DFT results

With PBEsol ΔSCF on r2SCAN+rVV10 geometries, we obtain for a C atom (in C5H14InO; bonded to 3 H and C; one of 2 alike) of reacted InMe2(OiPr) (turned into C5H14InO (with H from the slab, on O)) on (101) surface of α-cristobalite SiO2 with a single-silanol density of 4.9 nm⁻² (coverage 0.61 per nm²) (remark: not checked against measurements; other products may be lower) a core-level C 1s binding-energy shift (relative to C bonded to 3 H and C in gaseous InMe2(OiPr)) of 0.72 eV.

With one-shot HSE06 on r2SCAN+rVV10 orbitals and geometries, we obtain for a slab model of the tetragonal HfO2 (110) surface (P42/nmc, free-standing, 8 cation layers) (indexed on a 3.6 × 3.6 × 5.2 Å cell, with 2 H2O taken up on each face per 26 Å² cell) (remark: the same calculation in r2SCAN+rVV10 missed its lab check; it may have no barrier to the lower form; only metastable) a surface energy (mean of both faces, relative to the crystal and free H2O at 0 K) of -0.14 J/m2 and an energy change from the bare film (per H2O taken up, negative if favorable) of -1.506 eV.

Calculations on HfCp2Me2 adsorbed on Si(100)-(2×1), with one H on each dimer atom (coverage 0.85 per nm², intact) with RPBE-D3//r2SCAN+rVV10 (remark: not checked against measurements) yield an adsorption energy (negative if bound) of -0.50 eV.

Calculations on an O atom (bonded to 1 In, 1 Ga and 2 Zn; to 1 In, 1 Ga and 1 Zn without the defect; 3.95 Å from the defect) at an O vacancy holding one H (charge +1; as H on metal; the missing O was bonded to 1 In, 1 Ga and 2 Zn; nearest metals Ga at 1.9 Å, Zn at 2.0 Å, In at 2.1 Å, Zn at 2.6 Å and Ga at 3.5 Å) in a-InGaZnO4 obtained at a quenching rate of 270 K ps⁻¹ with HSE06 on r2SCAN geometries (remark: such values missed their lab check; a learned potential made the glass) yield a quadrupole coupling C_Q of ¹⁷O of 1.45 MHz.